FeC6O4Cl2·3H2O [#15] / r2SCAN+U+rVV10 / electric field gradient (EFG) Vzz at iron nuclei: 18.2 ×10²¹ V/m² / asymmetry parameter of the electric field gradient at Fe: 0.05 / electric field gradient (EFG) Vzz at chlorine nuclei: 36.2 ×10²¹ V/m² / asymmetry parameter of the electric field gradient at Cl: 0.13 / modulus of the chlorine nuclear quadrupole coupling e²Qq/h: 71.6 MHz / max. NQR freq. (Cl): 35.9 MHz
Ag2Pd4La [#139] / r2SCAN / electric field gradient (EFG) Vzz at lanthanum nuclei: -2.88 ×10²¹ V/m² / asymmetry parameter of the electric field gradient at La: 0.00 / modulus of the lanthanum nuclear quadrupole coupling e²Qq/h: 14.4 MHz / max. NQR freq. (La): 3.08 MHz / electric field gradient (EFG) Vzz at palladium nuclei: 9.44 ×10²¹ V/m² / asymmetry parameter of the electric field gradient at Pd: 0.32
HgCs2Cl [#63] / r2SCAN+rVV10 / electric field gradient (EFG) Vzz at chlorine nuclei: -0.65 ×10²¹ V/m² / asymmetry parameter of the electric field gradient at Cl: 0.10 / modulus of the chlorine nuclear quadrupole coupling e²Qq/h: 1.29 MHz / max. NQR freq. (Cl): 0.644 MHz
Mo4SiB [#124] / r2SCAN / electric field gradient (EFG) Vzz at molybdenum nuclei: 3.47 ×10²¹ V/m² / asymmetry parameter of the electric field gradient at Mo: 0.38 / modulus of the molybdenum nuclear quadrupole coupling e²Qq/h: 1.84 MHz / max. NQR freq. (Mo): 0.539 MHz / electric field gradient (EFG) Vzz at silicon nuclei: 3.31 ×10²¹ V/m² / asymmetry parameter of the electric field gradient at Si: 0.00